Simulation summary

Q: What does rev-vdW-DF2 give for the reaction Ni(CH2CHCH2)* → Ni(CH2CHCH)* + H* on Al-terminated Ni2Al3(10-11)?
A: The C-H distance in the transition state (breaking bond) is 1.66 Å, the magnitude of the transition state's imaginary frequency (rigid slab) is 1075 cm-1, the net Bader charge on the adsorbate in the transition state is -2.87 e and the zero-point correction to the forward barrier is -0.20 eV.

Task: estimate the rev-vdW-DF2 on r2SCAN+rVV10 geometries result for the reaction Si-N + HBr → Si-Br + H-N of one molecule with one Si-N bond in SiOCN (amorphous, 11 at% H, model formula Si$_{40}$O$_{40}$N$_{18}$C$_{10}$H$_{14}$) (at the bond with the lowest transition state found) (remark: barely checked against measurements; the glass is a bond-switching model; probably about 0.2 eV too low, to judge by coupled cluster on molecules; the attacked bond doesn't fully break).
Answer: activation barrier (from the molecule's lowest state beside the bond) 0.57 eV

Q: What does HSE06 on r2SCAN geometries give for an In atom (bonded to 5 O; 3.04 Å from the defect) at interstitial H (charge -1; as a hydroxyl; nearest metals Ga at 2.4 Å, In at 2.6 Å, Ga at 2.8 Å, In at 3.0 Å and In at 3.1 Å) in amorphous In-Ga mixed oxide with a molar In-to-Ga ratio of 2:1 (remark: such values missed their lab check, which had only other elements; a learned potential made the glass; metals trap two of the electrons, and in HSE06 such forms are almost never as stable as charge +1)?
A: The quadrupole coupling C_Q of ¹¹⁵In is 345 MHz.

Task: estimate the ωB97M-V//ωB97X-D3(BJ) result for the gas-phase protolysis AlCl2F + HF → AlClF2 + HCl (remark: this method missed its lab check on activation energies; the saddle lies below the separated products).
Answer: activation enthalpy at 298 K (from separated reactants, singlet path) -45.3 kJ/mol

Task: estimate the rev-vdW-DF2//r2SCAN+rVV10 result for the reaction O-H* + ZrCp(NMe2)3 → O-Zr(C5H5)(NMe2)2* + HNMe2 (first ligand exchange) on Cl-treated α-Al$_{2}$O$_{3}$(0001) with 5.1 terminal Cl and 5.1 μ-OH per nm² (1.37 nm² cell) (remark: r2SCAN+rVV10 missed its lab check on barriers; a higher saddle may lie on the way; a lower path may exist; the saddle covers only a later part of the step; the saddle covers only part of the step).
Answer: reverse barrier (from an intermediate) 2.85 eV

Task: estimate the PW6B95-D3(BJ)//ωB97X-D3(BJ) result for the gas-phase ligand exchange Mo(CH2CHCH2)Cp(CO)2 + AlI3 → MoCpI(CO)2 + Al(CH2CHCH2)I2 (remark: not checked against measurements).
Answer: reaction enthalpy at 298 K 120.8 kJ/mol

Task: estimate the r2SCAN+rVV10 result for OH on H-terminated 4H-SiC(000$\bar{1}$), all top-layer C dangling bonds capped by H (coverage 1.02 per nm², intact) (remark: a bond of the surface opens).
Answer: deformation energy of the surface 3.98 eV, deformation energy of the adsorbate 0.01 eV, interaction energy of the deformed adsorbate and surface -5.55 eV, nonlocal dispersion term of the adsorption energy -0.05 eV, zero-point energy change on adsorption 0.15 eV and highest harmonic wavenumber of the adsorbate 3851 cm-1

Q: What does PBEsol ΔSCF on r2SCAN geometries give for an O atom (bonded to 1 Si at 1.60 Å and 1 La at 2.20 Å with an angle of 137°; bonded to the added La; 4.5 Å into the amorphous SiO2 from the electrode's outer plane) at La on Si's site (3.0 Å into the amorphous SiO2 from the electrode's outer plane) in a stack of amorphous SiO$_{2}$ sandwiched between W(110) electrodes with 1.8 additional O atoms/nm² (remark: atoms' shifts narrowly missed their lab check; one small model of the interface; the stack has a lower, rebuilt form; includes a wider rearrangement of the stack; atoms move off their sites)?
A: The core-level O 1s binding-energy shift (relative to the same atom without the defect) is -1.98 eV, the initial-state part of the O 1s shift (relative to the same atom without the defect) is -1.31 eV and the final-state (screening) part of the O 1s shift (relative to the same atom without the defect) is -0.67 eV.

Q: What does r2SCAN+rVV10 on rescaled PBEsol geometries give for the ruthenium impurity atom on the (110) facet of wolfram (Im$\bar{3}$m, No. 229) (unreconstructed, with the step along [1-11], on the vicinal (5 4 -1) surface with terraces 11.6 Å wide, one Ru per 8.2 Å of step) (remark: this method missed its lab check)?
A: The binding energy to the step (from its best terrace site to its best step site, positive if it gathers at steps) is 0.41 eV, the change in the step energy per length (on moving the Ru from the terrace to the step) is -50 meV/Å, the log10 of the ratio of its best step site's occupancy to its best terrace site's (dilute Boltzmann estimate at 25 °C) is 6.9, the log10 of the ratio of its best step site's occupancy to its best terrace site's (dilute Boltzmann estimate at 200 °C) is 4.4 and the log10 of the ratio of its best step site's occupancy to its best terrace site's (dilute Boltzmann estimate at 400 °C) is 3.1.

Q: What does LAK ΔSCF on r2SCAN geometries give for an O atom (neighbours Ga at 1.83 Å (which has 4 O), Ga at 1.88 Å (4 O), Zn at 2.06 Å (4 O); 2.06 Å from the defect) at an O vacancy (charge +2; the missing O was bonded to 3 Ga; nearest metals Ga at 2.1 Å, Ga at 2.1 Å, Ga at 2.6 Å, Ga at 2.8 Å and Zn at 2.9 Å) in amorphous Ga-Zn mixed oxide with a molar Ga-to-Zn ratio of 2:1 (remark: not checked against measurements; a learned potential made the glass; without the cell's charged background, about 0.2 eV higher per unit of positive charge)?
A: The core-level O 1s binding-energy shift (relative to its element's mean in the defect-free film) is 0.38 eV.

Q: What does r2SCAN ΔSCF on r2SCAN+rVV10 geometries give for a surface N atom (bonded to 5 Ti, and to Si of the adsorbate; 0.3 Å above the adsorbate-free surface's top heavy atom) beside intact adsorbed Si(nPr)(OMe)3 on pristine TiN (100) facet (coverage 0.56 per nm²) (remark: its lab check passed, but had no case like this)?
A: The core-level N 1s binding energy (from the Fermi level, calibrated to one measured line) is 397.26 eV, the core-level N 1s binding-energy shift (relative to the substrate's own line) is 0.04 eV, the initial-state part of the N 1s shift (relative to the substrate's own line) is -0.24 eV and the final-state (screening) part of the N 1s shift (relative to the substrate's own line) is 0.28 eV.

Q: What does ωB97M-V/SMD//B3LYP-D4 give for In–P bond cleavage in In(OH)$_{2}$(H$_{2}$O)-PH$_{2}$ (a cluster model of InP) by OH⁻ in aqueous solution (1 further explicit water, etchant at 1 mol/L, an alternative to the lowest path found, hydrolysis) (remark: this method missed its lab check; the vibrations don't confirm a saddle; the metal has fewer neighbors than in many solids, so may react far more easily than its film; the metal may hold too few waters; with so few waters the barrier may be far off; ωB97M-V's barriers on metals are below measured ones)?
A: The Gibbs energy barrier at 25 °C (largest rise from the reactants or any minimum reached first) is 121.6 kJ/mol.

Task: estimate the transition-state theory with Eckart tunneling on ωB97M-V//ωB97X-D3(BJ) result for the gas-phase reaction TaCl$_{5}$ + CH$_{3}$CH$_{2}$OH → Ta(CH$_{3}$CH$_{2}$O)Cl$_{4}$ + HCl (remark: this method missed its lab check on rates; overstated, as the saddle lies below the reactants).
Answer: log10 of the reaction probability per collision (100 °C, high-pressure limit) -3.4, log10 of the reaction probability per collision (200 °C, high-pressure limit) -3.8, log10 of the reaction probability per collision (300 °C, high-pressure limit) -4.1 and log10 of the reaction probability per collision (400 °C, high-pressure limit) -4.2

Task: estimate the LAK on r2SCAN geometries result for an O atom (bonded to 1 Ga and 3 Zn; 3.13 Å from the defect) at an O vacancy holding two H (charge +2; as one H on metal and a hydroxyl; the missing O was bonded to 3 In and 1 Zn; nearest metals In at 2.1 Å, In at 2.1 Å, Zn at 2.5 Å, In at 2.6 Å and Zn at 3.2 Å) in amorphous In-Ga-Zn oxide (In:Ga:Zn = 2:1:3) (remark: such values missed their lab check; a learned potential made the glass; the sign means little, as η is near 1).
Answer: quadrupole coupling C_Q of ¹⁷O -4.09 MHz

Q: What does r²SCAN give for the nitrogen vacancy with an added oxygen atom near the interface of Al$_{2}$O$_{3}$ deposited on GaN(0001) (0.9 Å into the GaN from interface 2, the N face, (000-1), of GaN against Al2O3) (remark: one site in one model; a lower state of another sort isn't counted; not checked against measurements)?
A: The binding energy (positive if bound) relative to a free O atom (Fermi level at the VBM of GaN) is 7.48 eV.

Q: What does optB88-vdW//rev-vdW-DF2 give for the reaction NiCp(NO)(g) + 5 O2(g) → Ni(s) + 5 CO2(g) + 3/2 H2(g) + 1/2 N2(g) + H2O(g) (remark: this method missed its lab check, putting depositions too far uphill)?
A: The electronic reaction energy is -22.84 eV, the reaction free energy with each gas at 1 bar (200 °C) is -24.04 eV, the reaction free energy with each gas at 1 bar (300 °C) is -24.26 eV and the reaction free energy with each gas at 1 bar (400 °C) is -24.49 eV.

Q: What does r2SCAN+rVV10 give for the etch step *Ru + *F → RuF(g) (the Ru is an adatom, and takes F from the terrace) on Ru(10$\bar{1}$0) with a terrace F density of 1.1 per nm² (0.92 nm² cell) (remark: its electronic state is in doubt; r2SCAN+rVV10's magnetism here may be an artefact; the saddle may be that of another motion)?
A: The Bader charge of the reacting F atom at the transition state is -0.65 e.

Q: What does TASK give for an O vacancy with added N near the interface of La-doped HfO2/SiO2 on Si(001) (0.2 Å into the amorphous HfO2 from interface 2, the first interface of SiO2 with HfO2) (remark: one site in one model; one charge is only metastable; the same calculation in HSE06 missed its lab check)?
A: The transition level above valence band of Si (+1/0) is -1.99 eV and the transition level above valence band of Si (0/-1) is -0.75 eV.

Q: What does r²SCAN give for a substitutional copper impurity at the aluminum site ($\mathrm{Cu_{Al}}$) in ordered AlSb$_{0.125}$As$_{0.875}$ (F$\bar{4}$3m, No. 216) (an ordered alloy, on the 16e site with 3 As + 1 Sb neighbours at a mean 2.49 Å) (remark: the spin is unsure)?
A: The unpaired electrons (charge 0) is 2, the unpaired electrons (charge -1) is 1 and the unpaired electrons (charge -2) is 0.0.

Q: What does r²SCAN give for a Ga atom (bonded to 4 O; to 5 O without the defect; 2.26 Å from the defect) at an O vacancy (charge +2; the missing O was bonded to 3 Ga; nearest metals Ga at 2.2 Å, Ga at 2.3 Å, Ga at 2.3 Å, Ga at 3.4 Å and In at 3.4 Å) in amorphous In-Ga mixed oxide with a molar In-to-Ga ratio of 1:5 (remark: such values missed their lab check; a learned potential made the glass)?
A: The quadrupole coupling C_Q of ⁷¹Ga is 17.3 MHz and the field-gradient asymmetry η is 0.36.

Q: What does r2SCAN+rVV10 give for the band of the antisymmetric N-H stretch of hydrogen-bonded NH2 bonded to Si (one mode per cell) at the reacting site after the step N-H* + HfCl4 → N-HfCl3* + HCl on (10$\bar{1}$0)-oriented β-Si$_{3}$N$_{4}$ with 4.5 NH$_{2}$ and 4.5 NH surface species per nm² (1.3 nm² cell) (remark: the product may have lower forms)?
A: The mean length of the stretching bonds is 1.015 Å, the Cartesian force constant between the bond's two atoms (along the bond) is 40.3 eV/Å² and the hydrogen-bond length from H to N is 2.19 Å.

Task: estimate the r2SCAN ΔSCF on HSE06 geometries result for a Si atom (bonded to 3 C at 1.87 to 1.90 Å; 3.2 Å from the defect's centre; 0.8 Å into the 4H-SiC from the interface at the Si face (0001) of 4H-SiC) at an O vacancy with added H (charge 0; spin moment 1 μB; 1.6 Å into the amorphous SiO2 from the interface at the Si face (0001) of 4H-SiC) in a stack of nitrided SiO$_{2}$ on the 4H-SiC{0001} faces (remark: atoms' shifts narrowly missed their lab check; one small model of the interface; the mean of any spin-split line; a lower structure may be missing; the frozen core made Si's shifts 12% too large in test molecules).
Answer: core-level Si 2p binding-energy shift (relative to the mean line inside the 4H-SiC without the defect) -0.35 eV

Task: estimate the r²SCAN result for intergranular diffusion of O along the Σ9 (114)[1$\bar{1}$0] symmetric tilt boundary in fcc Au (remark: this method missed its lab check).
Answer: segregation energy from its most stable site in bulk Au (negative if bound) -0.44 eV

Q: What does r2SCAN+rVV10 give for a C atom (bonded to H, 2 C and Ru, and to Ni of the surface) of intact adsorbed RuCp2 on pristine (010) facet of Pnma NiSi (smallest lattice constant b) (coverage 0.89 per nm²) (remark: the thin slab distorts; the surface is metastable, as it has a lower form; partly dissociated, with a bond stretched by over 18%)?
A: The bond length C-H is 1.14 Å, the shortest bond length C-C is 1.40 Å, the longest bond length C-C is 1.50 Å, the bond length C-Ru is 2.32 Å, the bond length C-Ni (to the surface) is 2.31 Å and the height above the adsorbate-free surface's top heavy atom is 1.8 Å.